PBEsol run on Ge2HfSiN4O2 (space group P1), uniaxial ε_[010] = +2%, ε⊥ = 0 finished: electron effective mass m* = 0.44 m0
PBEsol run on Sc2SnO5 (space group Pnma) finished: electron effective mass m* = 0.60 m0
LDA (VWN) run on LaAlGa2O6 (space group R3) finished: electron effective mass m* = 0.33 m0
AM05 run on CsRbBr2 (space group P4/mmm), on the lattice of CsRbCl2 finished: electron effective mass m* = 0.34 m0
r2SCAN run on Na3ScF2Cl4 (space group I4/mmm) (remark: doubtful) finished: electron effective mass m* = 2.56 m0
PBEsol run on SrHfO3 (strontium hafnate) (space group P6_3/mmc) finished: electron effective mass m* = 0.57 m0
r2SCAN run on SnSiO4 (space group Pc) finished: electron effective mass m* = 0.57 m0
GFN1-xTB (tight binding) run on alpha-silicon nitride, uniaxial [0001] strain of -1.5% finished: electron effective mass m* = 0.84 m0; vs experimental value: Si3N4 (amorphous): electron mass = 0.5 m_e (film, approximate value)
LDA run on Al8Te2Se3S3 (space group Cm) finished: electron effective mass m* = 0.47 m0
PBEsol run on MgZn5O6 (space group C222) finished: electron effective mass m* = 0.18 m0
GLLB-SC run on SrPbAsI (space group Pmm2) (remark: doubtful) finished: electron effective mass m* = 0.82 m0
PBE run on Ti4N4SO (space group Cm), +2.25% shear deformation between [001] and [010] finished: electron effective mass m* = 1.03 m0
AM05 run on tetragonal lead titanate, pressure: 16 GPa (remark: doubtful) finished: electron effective mass m* = 0.61 m0
PBEsol run on SnSSe, 2D sheet, uniaxial strain of -2.4% parallel to the shortest primitive vector finished: electron effective mass m* = 0.33 m0
PBEsol run on LiCaP (space group P-62m), +2% biaxial strain in the (0001) plane finished: electron effective mass m* = 0.36 m0
PBEsol run on Cs4ZnPAs (space group R3m) finished: electron effective mass m* = 0.27 m0
LDA run on β-tridymite silica finished: electron effective mass m* = 0.60 m0; vs experimental value: SiO2 (amorphous): electron mass = 0.5 m_e (film, tunnelling effective mass, thermally grown thin oxide, Fowler-Nordheim tunnelling)
PBEsol run on La8N4S3Se3 (space group Pm), -2.25% (001) biaxial strain finished: electron effective mass m* = 0.88 m0
LDA run on Ga3B2N5 (space group I-4m2) finished: electron effective mass m* = 0.39 m0
PBE run on SnSi5C6 (space group P3m1) finished: electron effective mass m* = 0.45 m0
PBE run on CaMg2Bi2 (space group P-3m1) finished: electron effective mass m* = 0.04 m0
PBE+D3(BJ) run on Zn5S4Se (space group R3m), uniaxial ε_[11-20] = -2.25%, ε⊥ = 0 finished: electron effective mass m* = 0.16 m0
PBE+D4 run on Ga2Al2PAs3 (space group Cm), -2% uniaxial strain along [100] finished: electron effective mass m* = 0.10 m0
GFN1-xTB (tight binding) run on WMoSe4 (space group C2/m) (remark: doubtful) finished: electron effective mass m* = 0.84 m0